DFT results

SevenNet-l3i5 (machine-learned potential) run on In3Na5O4 in Pm finished: atomic volume = 20.6 Å³/atom
r2SCAN run on full-Heusler Co2MnGa finished: K0 = 192 GPa